First-principles data

Compound  Space group  System  expt.  Functional  Remark  Result
LaGeSbO6  P312  temperature: 300  -  HSE06  -  HSE06 BTE lattice thermal conductivity κL in the best-conducting direction at room temperature 10.24 W m⁻¹ K⁻¹; orientation-averaged phonon thermal conductivity at room temperature excluding phonon-isotope scattering (BTE with the HSE06 hybrid functional) 9.43 W m⁻¹ K⁻¹; four-phonon scattering fraction for heat-carrying phonons at room temperature (BTE, HSE06) 4.7 %; MFP below which phonons contribute 50% of κ_lat at room temperature (HSE06, BTE) 32.9 nm; lattice thermal conductivity along the a axis at room temperature from the Boltzmann transport equation with HSE06 10.24 W m⁻¹ K⁻¹; lattice thermal conductivity along the b axis at room temperature from the Boltzmann transport equation with HSE06 10.24 W m⁻¹ K⁻¹
eulytite-type Bi4Ge3O12  -  temperature: 300  thermal conductivity 2.59 W/(m K) (eulytine, single crystal, 300 K)  HSE06  -  HSE06 BTE lattice thermal conductivity κL in the best-conducting direction at room temperature 2.16 W m⁻¹ K⁻¹; orientation-averaged phonon thermal conductivity at room temperature excluding phonon-isotope scattering (BTE with the HSE06 hybrid functional) 2.18 W m⁻¹ K⁻¹; four-phonon scattering fraction for heat-carrying phonons at room temperature (BTE, HSE06) 11.0 %; MFP below which phonons contribute 50% of κ_lat at room temperature (HSE06, BTE) 64.1 nm; lattice thermal conductivity along the a axis at room temperature from the Boltzmann transport equation with HSE06 2.16 W m⁻¹ K⁻¹; lattice thermal conductivity along the b axis at room temperature from the Boltzmann transport equation with HSE06 2.16 W m⁻¹ K⁻¹
Zn3Al2SeS5  Cm  temperature: 300  -  HSE06  -  HSE06 BTE lattice thermal conductivity κL in the best-conducting direction at room temperature 10.59 W m⁻¹ K⁻¹; orientation-averaged phonon thermal conductivity at room temperature excluding phonon-isotope scattering (BTE with the HSE06 hybrid functional) 10.23 W m⁻¹ K⁻¹; four-phonon scattering fraction for heat-carrying phonons at room temperature (BTE, HSE06) 8.1 %; MFP below which phonons contribute 50% of κ_lat at room temperature (HSE06, BTE) 162.2 nm; lattice thermal conductivity along the a axis at room temperature from the Boltzmann transport equation with HSE06 10.56 W m⁻¹ K⁻¹; lattice thermal conductivity along the b axis at room temperature from the Boltzmann transport equation with HSE06 10.33 W m⁻¹ K⁻¹
ordered Mg0.25Zn0.75O  Pmn21  temperature: 300  -  HSE06  -  HSE06 BTE lattice thermal conductivity κL in the best-conducting direction at room temperature 34.35 W m⁻¹ K⁻¹; orientation-averaged phonon thermal conductivity at room temperature excluding phonon-isotope scattering (BTE with the HSE06 hybrid functional) 34.16 W m⁻¹ K⁻¹; four-phonon scattering fraction for heat-carrying phonons at room temperature (BTE, HSE06) 6.8 %; MFP below which phonons contribute 50% of κ_lat at room temperature (HSE06, BTE) 194.7 nm; lattice thermal conductivity along the a axis at room temperature from the Boltzmann transport equation with HSE06 31.52 W m⁻¹ K⁻¹; lattice thermal conductivity along the b axis at room temperature from the Boltzmann transport equation with HSE06 30.34 W m⁻¹ K⁻¹
1:2 ordered perovskite Ba3MgTa2O9  -  temperature: 300  -  HSE06  -  HSE06 BTE lattice thermal conductivity κL in the best-conducting direction at room temperature 5.89 W m⁻¹ K⁻¹; orientation-averaged phonon thermal conductivity at room temperature excluding phonon-isotope scattering (BTE with the HSE06 hybrid functional) 5.64 W m⁻¹ K⁻¹; four-phonon scattering fraction for heat-carrying phonons at room temperature (BTE, HSE06) 6.2 %; MFP below which phonons contribute 50% of κ_lat at room temperature (HSE06, BTE) 24.1 nm; lattice thermal conductivity along the a axis at room temperature from the Boltzmann transport equation with HSE06 5.89 W m⁻¹ K⁻¹; lattice thermal conductivity along the b axis at room temperature from the Boltzmann transport equation with HSE06 5.89 W m⁻¹ K⁻¹
chalcopyrite CuGaTe2  I-42d  -  -  HSE06  -  HSE06 BTE lattice thermal conductivity κL in the best-conducting direction at room temperature 10.24 W m⁻¹ K⁻¹; κL enhancement of the isotopically pure crystal over natural abundance at room temperature in HSE06 1.79 %
ZnAlSbTe  R3m  temperature: 300  -  HSE06  -  HSE06 BTE lattice thermal conductivity κL in the best-conducting direction at room temperature 16.00 W m⁻¹ K⁻¹; orientation-averaged phonon thermal conductivity at room temperature excluding phonon-isotope scattering (BTE with the HSE06 hybrid functional) 16.04 W m⁻¹ K⁻¹; four-phonon scattering fraction for heat-carrying phonons at room temperature (BTE, HSE06) 14.8 %; MFP below which phonons contribute 50% of κ_lat at room temperature (HSE06, BTE) 93.6 nm; lattice thermal conductivity along the a axis at room temperature from the Boltzmann transport equation with HSE06 16.00 W m⁻¹ K⁻¹; lattice thermal conductivity along the b axis at room temperature from the Boltzmann transport equation with HSE06 16.00 W m⁻¹ K⁻¹
Mg8ZnN6  P63/mcm  -  -  HSE06  -  HSE06 BTE lattice thermal conductivity κL in the best-conducting direction at room temperature 9.59 W m⁻¹ K⁻¹
MgMnTe2  P-4m2  temperature: 300  -  HSE06  without scattering by spins  HSE06 BTE lattice thermal conductivity κL in the best-conducting direction at room temperature 12.88 W m⁻¹ K⁻¹; orientation-averaged phonon thermal conductivity at room temperature excluding phonon-isotope scattering (BTE with the HSE06 hybrid functional) 12.55 W m⁻¹ K⁻¹; lattice thermal conductivity along the a axis at room temperature from the Boltzmann transport equation with HSE06 11.83 W m⁻¹ K⁻¹; lattice thermal conductivity along the b axis at room temperature from the Boltzmann transport equation with HSE06 11.83 W m⁻¹ K⁻¹; lattice thermal cond. κ_latt ∥ c (T = 300 K, HSE06, Boltzmann eq.) 12.88 W m⁻¹ K⁻¹
ScInN2  Pmc21  -  -  HSE06  -  HSE06 BTE lattice thermal conductivity κL in the best-conducting direction at room temperature 59.29 W m⁻¹ K⁻¹; κL enhancement of the isotopically pure crystal over natural abundance at room temperature in HSE06 0.42 %
Cu2ZnGeTe3S  Cm  temperature: 300  -  HSE06  -  HSE06 BTE lattice thermal conductivity κL in the best-conducting direction at room temperature 5.95 W m⁻¹ K⁻¹; orientation-averaged phonon thermal conductivity at room temperature excluding phonon-isotope scattering (BTE with the HSE06 hybrid functional) 5.58 W m⁻¹ K⁻¹; four-phonon scattering fraction for heat-carrying phonons at room temperature (BTE, HSE06) 12.1 %; MFP below which phonons contribute 50% of κ_lat at room temperature (HSE06, BTE) 92.9 nm; lattice thermal conductivity along the a axis at room temperature from the Boltzmann transport equation with HSE06 5.71 W m⁻¹ K⁻¹; lattice thermal conductivity along the b axis at room temperature from the Boltzmann transport equation with HSE06 5.95 W m⁻¹ K⁻¹
CaMg3(CO3)4  R32  temperature: 300  -  HSE06  -  HSE06 BTE lattice thermal conductivity κL in the best-conducting direction at room temperature 4.30 W m⁻¹ K⁻¹; orientation-averaged phonon thermal conductivity at room temperature excluding phonon-isotope scattering (BTE with the HSE06 hybrid functional) 3.73 W m⁻¹ K⁻¹; four-phonon scattering fraction for heat-carrying phonons at room temperature (BTE, HSE06) 30.3 %; MFP below which phonons contribute 50% of κ_lat at room temperature (HSE06, BTE) 9.0 nm; lattice thermal conductivity along the a axis at room temperature from the Boltzmann transport equation with HSE06 3.40 W m⁻¹ K⁻¹; lattice thermal conductivity along the b axis at room temperature from the Boltzmann transport equation with HSE06 3.40 W m⁻¹ K⁻¹
TiOSe  P213  temperature: 300  -  HSE06  -  HSE06 BTE lattice thermal conductivity κL in the best-conducting direction at room temperature 8.40 W m⁻¹ K⁻¹; orientation-averaged phonon thermal conductivity at room temperature excluding phonon-isotope scattering (BTE with the HSE06 hybrid functional) 8.53 W m⁻¹ K⁻¹; four-phonon scattering fraction for heat-carrying phonons at room temperature (BTE, HSE06) 2.6 %; MFP below which phonons contribute 50% of κ_lat at room temperature (HSE06, BTE) 46.8 nm; lattice thermal conductivity along the a axis at room temperature from the Boltzmann transport equation with HSE06 8.40 W m⁻¹ K⁻¹; lattice thermal conductivity along the b axis at room temperature from the Boltzmann transport equation with HSE06 8.40 W m⁻¹ K⁻¹
CuGeAsTe  Pmn21  temperature: 300  -  HSE06  without scattering by electrons; metallic, and in good metals electrons carry most of the heat; the lattice part leaves out scattering by electrons, so may be too high  HSE06 BTE lattice thermal conductivity κL in the best-conducting direction at room temperature 10.66 W m⁻¹ K⁻¹; orientation-averaged phonon thermal conductivity at room temperature excluding phonon-isotope scattering (BTE with the HSE06 hybrid functional) 8.90 W m⁻¹ K⁻¹; lattice thermal conductivity along the a axis at room temperature from the Boltzmann transport equation with HSE06 10.66 W m⁻¹ K⁻¹; lattice thermal conductivity along the b axis at room temperature from the Boltzmann transport equation with HSE06 7.67 W m⁻¹ K⁻¹; lattice thermal cond. κ_latt ∥ c (T = 300 K, HSE06, Boltzmann eq.) 7.86 W m⁻¹ K⁻¹
AlSiAs  R3m  temperature: 300  -  HSE06  -  HSE06 BTE lattice thermal conductivity κL in the best-conducting direction at room temperature 68.60 W m⁻¹ K⁻¹; orientation-averaged phonon thermal conductivity at room temperature excluding phonon-isotope scattering (BTE with the HSE06 hybrid functional) 60.61 W m⁻¹ K⁻¹; four-phonon scattering fraction for heat-carrying phonons at room temperature (BTE, HSE06) 9.9 %; MFP below which phonons contribute 50% of κ_lat at room temperature (HSE06, BTE) 329.5 nm; lattice thermal conductivity along the a axis at room temperature from the Boltzmann transport equation with HSE06 68.60 W m⁻¹ K⁻¹; lattice thermal conductivity along the b axis at room temperature from the Boltzmann transport equation with HSE06 68.60 W m⁻¹ K⁻¹
In2Si2O7  P21/c  temperature: 300  -  HSE06  -  HSE06 BTE lattice thermal conductivity κL in the best-conducting direction at room temperature 7.43 W m⁻¹ K⁻¹; orientation-averaged phonon thermal conductivity at room temperature excluding phonon-isotope scattering (BTE with the HSE06 hybrid functional) 6.22 W m⁻¹ K⁻¹; four-phonon scattering fraction for heat-carrying phonons at room temperature (BTE, HSE06) 7.1 %; MFP below which phonons contribute 50% of κ_lat at room temperature (HSE06, BTE) 42.7 nm; lattice thermal conductivity along the a axis at room temperature from the Boltzmann transport equation with HSE06 6.86 W m⁻¹ K⁻¹; lattice thermal conductivity along the b axis at room temperature from the Boltzmann transport equation with HSE06 5.87 W m⁻¹ K⁻¹